{"formula": "SnPdRh2(100)", "sg": "I4/mmm, No. 139", "case": "film thickness 6.1 Å", "xc": "r²SCAN", "WF [eV]": 4.76}
{"formula": "AgAl6", "sg": "C2/m", "xc": "GAM", "density of electronic states g(E) within roughly 0.4 eV on either side of the Fermi level [states/eV per atom]": 0.363}
{"formula": "Cu2RhMg3(10-10)", "sg": "P-3m1, No. 164", "case": "film thickness 11.4 Å", "xc": "GGA-PBEsol", "theoretical band-gap energy [eV]": 0.00}
{"formula": "Hf3ZrC2N2", "sg": "R3m", "case": "Si substituting for C (next to 3 Hf and 3 Zr), 1 in 8", "xc": "r²SCAN", "substitution energy [eV]": 4.19}
{"formula": "In2PdSc", "sg": "C2/m, No. 12", "xc": "r²SCAN", "E_f [eV atom⁻¹]": -0.63}
{"formula": "Mn2CaNAs", "sg": "Cmcm, No. 63", "case": "neutral B in an interstitial position, periodic cell with 30 atoms", "xc": "PBE0", "theoretical maximum gap around the Fermi energy [eV]": 1.202, "theoretical E_gap (HOMO-LUMO) [eV]": 1.202, "M_tot per cell [μ_B]": 1, "maximum local spin moment [μ_B]": 3.633}
{"formula": "ordered CoGe0.625Si0.375", "sg": "R3, No. 146", "xc": "r²SCAN", "a-axis lattice constant [Å]": 6.360, "c [Å]": 15.67}
{"formula": "PtFe2Ta(100)", "sg": "I-4m2, No. 119", "case": "film thickness 5.6 Å", "xc": "r²SCAN", "density of electronic states g(E) within roughly 0.2 eV on either side of the Fermi level [states/eV per atom]": 0.917, "degree of spin polarisation around EF [%]": -39.48, "maximum local spin moment [μ_B]": 2.988}
{"formula": "Fe2YBSi", "sg": "I4mm, No. 107", "xc": "HSE", "theoretical band-gap energy [eV]": 0.00}
{"formula": "NbHfAlO6(100)", "sg": "P42nm, No. 102", "case": "film thickness 4.7 Å", "xc": "GGA-PBEsol", "surface energy σ [J m-2]": 1.13}
{"formula": "CuZrSiP", "sg": "P4/nmm, No. 129", "case": "neutral Si vacancy, 32-atom cell, chemical potentials of the pure elements", "xc": "r²SCAN", "ΔEf [eV]": 1.95}
{"formula": "K3BAs2", "sg": "C2/c, No. 15", "case": "P incorporated on the As sublattice, substituted fraction x = 1/8", "xc": "PET-OMat-S (machine-learned potential)", "substitution energy [eV]": -0.19}